Computed values

an O vacancy with added S near the interface of amorphous HfO2 on amorphous In3GaZn2O8, 0.5 Å into the amorphous In3GaZn2O8 from interface 1
functional: DFT-HSE06
remark: one site in one model
total spin magnetization in charge state +3: 1 μ_B
d(S–O), shortest bond of the S atom, q = +3: 1.61 Å
q_IAO(S), charge state +3: 0.37 e
largest Hirshfeld-projected spin on any one atom, an S atom, charge state +3: 0.44 μ_B

clean W(110), reaction Hf(NMe2)4 → C8H23HfN4* + H* (by C-H scission; Hf(NMe2)4 = tetrakis(dimethylamido)hafnium) at a full inhibitor layer of acetic acid (bound by AcOH → C2H3O2* + ½ H2; 7.4 per nm²), less one molecule per cell,, 1.48 nm² periodic slab, gas held at 10 Pa
functional: transition-state theory on optB88-vdW//r²SCAN+rVV10
remark: not checked against measurements; a product has no bond to the surface, and might desorb; with estimated vibrations
lg(k_rev/s⁻¹), T = 250 °C: 7.2

Ga1 In1 O4 Zn1 in P2/m, #10, nitrogen-fluorine pair (N(O)–F(O)), Ga and Zn ordered in rows, charge 0, on the O site with 2 Ga at 1.88 to 2.15 Å and 2 Zn at 1.97 Å and the O site with 2 Ga at 1.89 to 1.90 Å and 2 Zn at 1.99 to 2.34 Å, atom: F with 1 Ga at 1.92 Å and 2 Zn at 2.06 to 2.22 Å, part of the defect
functional: PBEsol ΔSCF on r²SCAN geometries
remark: such values missed their lab check, which had only other elements
F 1s core-level binding energy shift relative to substitutional F on the O site in charge state +1: -0.23 eV

bare amorphous HfO2, reaction Hf(NEtMe)4 → Hf(NEtMe)3* + NEtMe* (Hf(NEtMe)4 = tetrakis(ethylmethylamido)hafnium), 1.19 nm² cell
functional: r²SCAN+rVV10
remark: this method missed its lab check on barriers; crowded by its periodic images; one patch of a glass that a learned potential made; the adsorbed molecule has a nearly broken bond
activation barrier relative to the adsorbed state: 0.35 eV

Ba1 In9 Ir2 in P6/mmm, #191, DFT-r2SCAN optimised crystal structure
functional: DFT-HSE06
G/A (ballistic) across (0001): 0.209 ×10¹⁵ S/m²
G/A (ballistic) across (10-10): 0.154 ×10¹⁵ S/m²
G/A (ballistic) across (11-20): 0.154 ×10¹⁵ S/m²
G/A (ballistic) across (10-11): 0.197 ×10¹⁵ S/m²

clean Co(0001), reaction Ru(tmm)(CO)3 → C7H5O3Ru* + H* (by C-H scission; Ru(tmm)(CO)3 = tricarbonyl(trimethylenemethane)ruthenium) at a full inhibitor layer of ethanol (bound by EtOH → C2H5O* + ½ H2; 5.4 per nm²), surface cell area 1.47 nm²
functional: r²SCAN+rVV10
remark: not checked against measurements; an unconfirmed saddle; the inhibitors move aside, over an unknown barrier
transition-state energy relative to the separated reactants: 1.08 eV
activation barrier relative to the adsorbed state: 1.47 eV
inhibitor-induced shift in transition-state energy (inhibited minus uninhibited surface, each at its best site): 3.47 eV

beta-Ga2O3 in C2/m, #12, interstitial carbon atom (C(i)), spin magnetic moments of 1 and 0 μB in charge states +3 and +2, respectively, metastable in charge state +2
functional: DFT-r2SCAN
remark: one charge is never the lowest (negative U)
mass-weighted displacement ΔQ between charge states +3 and +2: 5.23 amu^½ Å
largest atom displacement on changing charge state, +3/+2: 0.61 Å

amorphous Ga-Zn mixed oxide with a molar Ga-to-Zn ratio of 1:2, O atom (neighbours Ga at 1.82 Å (which has 4 O), Ga at 1.89 Å (4 O), Zn at 1.93 Å (4 O); 3.48 Å from the defect) at interstitial H (charge -1; as H on metal; nearest metals Zn at 1.7 Å, Zn at 1.7 Å, Zn at 2.8 Å, Ga at 2.8 Å and Zn at 3.1 Å)
functional: DFT-r2SCAN
remark: not checked against measurements; a learned potential made the glass; usually not the lowest form at this charge; without the cell's charged background, about 0.2 eV higher per unit of positive charge; with the core hole its sign may differ
O 1s binding energy shift in the initial-state approximation, relative to the O mean in the pristine film: -0.08 eV
initial-state chemical shift of the O 1s XPS binding energy from the same atom's defect-free value: -0.39 eV

Ru in P63/mmc, (3-1-20) surface, unreconstructed, terrace ending in a close pair of planes, vicinal to (10-10), second lowest-energy edge termination in PBEsol, whose least coordinated atom is Ru with 5 neighbours
functional: LDA on rescaled PBEsol geometries
remark: not checked against measurements
γ_surf: 4.0 J/m²

gaseous InH2, name: indium dihydride
functional: binary-encounter-Bethe (BEB) theory on Hartree-Fock orbitals with an ωB97M-V threshold
remark: not checked against measurements
peak value of the total electron ionisation cross-section Q_ion: 5.40 Å²
electron energy at which the ionization cross section peaks: 63 eV

a-In-Ga-O (In:Ga = 1:2) containing an H_i defect, 180-atom supercell, sample 8, EF at the CBM, referenced to ½H2
functional: HSE06 (relaxed in HSE06)
remark: a learned potential made the glass; not checked against measurements; includes a lasting rearrangement of the glass
ΔEf of OH adjacent to two trapped electrons at its lowest-energy site (q = -1): -0.18 eV

reaction Al(N(CH3)2)(iPr-amd)* → Al(iPr-amd)* + N(CH3)2* on Al/Co-terminated CoAl(110), iPr-amd: N,N'-diisopropylacetamidinate
functional: harmonic transition-state theory on r²SCAN+rVV10//rev-vdW-DF2
remark: the same calculation in rev-vdW-DF2 missed its lab check on barriers; the slab's lower magnetic state isn't used
log10 kf(200 °C) in s⁻¹: 6.7
log10 kf(300 °C) in s⁻¹: 7.7
log10 kf(400 °C) in s⁻¹: 8.5
lg(k_rev/s⁻¹) at 300 °C, site-normalised, unit coverages: 5.9

α-Al2O3 in R-3c, #167, interstitial fluorine atom (F(i)), best-case growth conditions for incorporation, μ_F = -2.96 eV with the elemental standard state as zero
functional: r²SCAN with HSE06 band edges
remark: a lower state may be missing; an unsure finite-size correction; not checked against measurements
formation energy at the VBM for charge state +3: 1.39 eV

fourth transition state in the aqueous cleavage of the Si-N bond of Si(NHSiH3)F2-NHSiH3 (a cluster model of silicon nitride) by water (helped by H3PO4), 3 further explicit waters, etchant at 1 mol/L, associative path; at this point: Si-O forms
functional: B3LYP-D4/C-PCM
internuclear distance of the scissile Si–N bond to the leaving group: 1.892 Å
imaginary frequency magnitude: 80 cm⁻¹
forming Si–O bond distance: 2.964 Å
angle between the forming bond and the leaving-group bond: 97 °

wurtzite Al0.75Sc0.25N co-doped with Zn (8.33% of cation sites) and Zr (8.33% of cation sites), zero stress, one Al28Sc12Zr4Zn4N48 special quasirandom structure (SQS)
functional: DFT-HSE06
remark: this method missed its lab check
theoretical electronic band gap (counting any defect levels): 3.3 eV

beta-Si3N4, oxygen-oxygen pair (O(i)–O(i)), charge -1, spin 1/2, about C1 symmetry, nucleus: O with 2 Si at 1.59 to 1.79 Å, part of the defect, 2.64 Å from the atom with the most spin
functional: r²SCAN on HSE06 geometries
remark: in a test radical the isotropic part was over 25% off the all-electron value
Fermi contact hyperfine coupling a_iso of ¹⁷O: 0.97 MHz
b(¹⁷O) in A∥ = a + 2b: 0.28 MHz

α-SnO in P4/nmm, #129, lanthanum-for-tin substitution (La(Sn))
functional: r²SCAN+rVV10 with HSE06 band edges + a hydrogenic model with r²SCAN's band mass
remark: an unsure finite-size correction; less sure for a partly filled d or f shell; this method missed its lab check
transition level ε(0/+) measured from the VBM: 0.26 eV
transition level ε(0/+) measured down from the CBM: 0.01 eV

(430) Al1 Ru1 surface in Pm-3m, #221, unreconstructed, vicinal to (110), most stable step-edge termination (PBEsol, mid-range chemical potentials), lowest-coordinated atom 8-fold Al, excess of 0.5 Al atoms per period relative to bulk plus terraces
functional: RPBE on rescaled PBEsol geometries
remark: not checked against measurements
work function Φ: 4.4 eV

amorphous In-Ga-Zn oxide (In:Ga:Zn = 1:1:2), Zn atom (with a share of the trapped electrons; neighbours O at 2.00, 2.18 and 2.19 Å; nearest metal In at 2.56 Å; 1.62 Å from the defect) at an O vacancy holding one H (charge -1; as H on metal; the missing O was bonded to 1 In and 2 Zn; nearest metals Zn at 1.6 Å, Zn at 1.9 Å, In at 2.0 Å, Zn at 3.0 Å and Zn at 3.1 Å)
functional: DFT-r2SCAN
remark: a learned potential made the glass; it may ionize in a larger cell; metals trap two of the electrons, and in HSE06 such forms are almost never as stable as charge +1
change in atomic-sphere s occupancy Δns (same atom, with the defect minus without): 0.07

[Si(C2H3O2)2(OH)4]²⁻ dianion in the aqueous phase, octahedral, singlet, ligand bound by 2 carboxyl O; ligand, in any protonation state: acetate
functional: B3LYP-D4/C-PCM with no outer waters
highest harmonic vibrational frequency: 3835 cm⁻¹

monoclinic ZrO2 in P2_1/c, #14, rhenium-for-zirconium substitution (Re(Zr)), N↑ − N↓ equivalent to 1 μB at q = -2 and 0 μB at q = -3
functional: HISS
remark: one charge is never the lowest (negative U); the spin is unsure; one vibration describes it poorly; the host also self-traps holes; such values missed their lab check
PL FWHM (0 K, hole capture, initial charge -3): 0.40 eV

Kr + Ta system (two neutral atoms in free space), lowest-energy state found, with respect to the isolated atoms
functional: scalar-relativistic r²SCAN
remark: not checked against measurements
V(r = 0.8 Å): 545.9 eV
V(r = 0.9 Å): 340.8 eV
V(r = 1 Å): 218.3 eV

Br in place of one Rh atom 4.3 Å below the Al/Rh-terminated RhAl(110) surface
functional: RPBE on rescaled rev-vdW-DF2 geometries
remark: the same calculation in rev-vdW-DF2 missed its lab check on pure metals
substitution energy ΔE_sub (Br source: HBr gas minus 0.5 H2, Rh sink: solid Rh): 6.40 eV

gas-phase reaction ZrCl4 → ZrCl3 + Cl
functional: optB88-vdW//PBE0-D3(BJ)
remark: not checked against measurements
reaction enthalpy ΔrH at T = 298 K: 481.2 kJ/mol

SrTiO3 in its perovskite form, (001) film clamped to the lattice of SrRuO3, space group Cc, pseudocubic axes a ≤ b
functional: PBEsol on r²SCAN+rVV10 geometries
remark: this method missed its lab check; its symmetry isn't settled
ε∞ along a: 6.15
optical dielectric constant along the b axis: 6.14
clamped-ion dielectric constant in the c direction: 6.27

gallium dangling bond back-bonded to three nitrogen atoms near the interface of Al2O3 with the (0001) surface of Al0.25Ga0.75N, 0.9 Å into the Al0.25Ga0.75N from interface 1, the Ga face, (0001), of Al0.25Ga0.75N against Al2O3, total charge 0, reaction: Ga-H + H2O → Ga-OH + H2
functional: HSE06 + transition-state theory with a kT/h prefactor
remark: one path at one site in one model; not checked against measurements
decadic logarithm of the forward rate constant in 1/s, corrected for zero-point energy, at 125 °C: 4.7
decadic logarithm of the forward rate constant in 1/s, corrected for zero-point energy, at 400 °C: 8.3

bare InP(110) surface, C atom (bonded to 2 O and C) of intact adsorbed acetic acid, coverage 0.68 × 10¹⁴ cm⁻²
functional: HSE06 ΔSCF on r²SCAN+rVV10 geometries
remark: not checked against measurements; less sure, as electrons probably drifted into a level that the hole pulls down
C 1s core-level shift with respect to C bound to 2 O and another C in gaseous AcOH: -1.39 eV

Y in place of Hf paired with a vacancy of O at the 180° domain wall on (100) in polar orthorhombic (Pca21) Hf0.5Zr0.5O2, with the tetragonal pattern kept and the polar layers in register, cations ordered in planes that alternate along c, charge +1, defect at (0, 0, 0) and (0.25, -0.25, -0.25) of the non-polar parent's cell, 3-fold O site, one defect per 51 Å² of wall, wall moving with oxygen staying in its cation tetrahedron
functional: PBEsol on r²SCAN+rVV10 geometries
remark: not checked against measurements; depends on the cell's width
domain-wall propagation barrier in the absence of the defect, at equal wall area: 0.294 eV

bare Si(100), with buckled dimers (p(2×2)), surface Si atom (bonded to 2 Si, and to Cl and P of the adsorbate; 0.1 Å below the adsorbate-free surface's top heavy atom) beside reacted PCl3 (split into P (on Si) and 3 × Cl (on Si)), coverage 0.85 per nm²
functional: r²SCAN on r²SCAN+rVV10 geometries
remark: other products may be lower
Bader atomic charge q(Si) in the electronic ground state: 1.17 e
QTAIM charge of Si in the presence of the core hole, including the hole's charge: -0.24 e

second transition state in the aqueous cleavage of the Si-H bond of Si(GeH3)F2-H (a cluster model of SiGe) by water, 3 further explicit waters, in pure water, associative path; at this point: Si-H breaks and H transfer
functional: B3LYP-D4/C-PCM
internuclear distance of the scissile Si–H bond to the leaving group: 1.724 Å
imaginary frequency magnitude: 976 cm⁻¹

α-cristobalite SiO2(101) with OSiMe3 and OH coverages of 2.4 and 2.4 nm⁻², Ta atom (bonded to 5 Cl, and to O of the surface) of intact adsorbed TaCl5, coverage 0.61 × 10¹⁴ cm⁻²
functional: r²SCAN ΔSCF on r²SCAN+rVV10 geometries
remark: not checked against measurements; one of several forms of this termination; less sure for a transition metal in a compound
Ta 4f7/2 CLS in the initial-state approximation, relative to Ta bonded to 5 Cl in an isolated TaCl5 molecule: -0.68 eV

CoSi2 film grown by thermal ALD from sequential Co2(CO)8 and Si2H6 exposures, in that order, on Si-terminated CoSi2(111), doses: 10 Pa for 2 s then 100 Pa for 10 s, with 5 s purges
functional: a mean-field microkinetic model on optB88-vdW//rev-vdW-DF2 (worse than guessing on published processes)
remark: this model missed its lab check; growth from the precursor alone may be false; the model has no sink for the precursor's carbon, so any that stays limits growth; self-limited growth, with solid SiC favoured
net growth per cycle of cobalt at a deposition temperature of 300 °C: 0.56 atoms/nm²
net growth per cycle of silicon at a deposition temperature of 300 °C: 1.1 atoms/nm²